Computed values

r2SCAN run on Nb6Zn7 [R-3m], (01-12) surface, ending in NbZn2 over Nb finished: surface energy σ = 2.13 J m⁻²
HSE06 run on AgMg2AlTe4(001) surface [I-42m], terminated by half a plane of Mg, with 2 Te beneath, from the bulk band edges finished: electron affinity (EA) = 4.15 eV
r2SCAN run on ScRu2Al(001) surface [P4/mmm], ScAl-terminated, with 2 Ru beneath and, on the other side, terminated by 2 Ru, with ScAl beneath finished: averaged surface energy E_surf = 2.24 J m⁻², azimuthally averaged mean surface stress (tensile > 0) = -0.2 N/m
r2SCAN run on Nb2Al0.5Ga0.5C [P63/mmc], chemically disordered alloy finished: mean nearest-neighbour Nb–Al distance = 2.85 Å, mean nearest-neighbour Nb–Ga distance = 2.85 Å, average NN distance d(Al–Al) = 3.10 Å, mean nearest-neighbour Al–Ga distance = 3.12 Å, average NN distance d(Ga–Ga) = 3.15 Å
r2SCAN with HSE06 band edges run on Cu2Ga2SeS3 [C2], Mg substitutional on Cu, growth conditions most conducive to defect formation finished: ΔE_f(q = +1) with the Fermi energy at the VBM = -0.33 eV, ΔE_f(q = 0) with the Fermi energy at the VBM = 1.58 eV, ΔE_f(q = -1) with the Fermi energy at the VBM = 3.81 eV
r2SCAN run on SrV2O6(100) surface [C2/c], terminated by half a plane of O, with O, V, half a plane of O and Sr beneath finished: out-of-plane displacement of outer oxygen atoms (positive away from the slab centre) = 0.11 Å
HSE06 run on InGaZnO4 [P2/m], complex of a Hf substitutional on In and Ga on the Zn site, compositionally ordered alloy finished: complex binding energy (energy released on pairing) for Ga(Zn)[+] + Hf(In)[+] → (Ga(Zn)–Hf(In))[2+] = -0.23 eV
r2SCAN+rVV10 run on Bi4As3S [Pm] finished: V/N = 27.0 Å³ per atom
r2SCAN run on InAl3N4 [Cm], (010) surface, ending in InAl3N4 over InAl3N4, from the bulk band edges finished: electron affinity (EA) = 2.80 eV
r2SCAN run on SrNi2Al9(20-21) surface [P6/mmm], NiAl-terminated, with 2 Al beneath finished: out-of-plane displacement of outer nickel atoms (positive away from the slab centre) = -0.17 Å, out-of-plane displacement of outer aluminum atoms (positive away from the slab centre) = -0.27 Å
r2SCAN+U run on TiNb3O6(21-34) surface [R-3], TiNb3O6-terminated, with TiNb3O6 beneath finished: surface energy σ = 1.42 J m⁻²
r2SCAN with HSE06 band edges run on CuAu-ordered GaAlN2 [P-4m2], N on the Al site, growth conditions most conducive to defect formation finished: ΔE_f(q = +2) with the Fermi energy at the VBM = 5.98 eV, ΔE_f(q = +1) with the Fermi energy at the VBM = 7.04 eV, ΔE_f(q = 0) with the Fermi energy at the VBM = 9.33 eV, ΔE_f(q = -1) with the Fermi energy at the VBM = 11.85 eV, ΔE_f(q = -2) with the Fermi energy at the VBM = 15.88 eV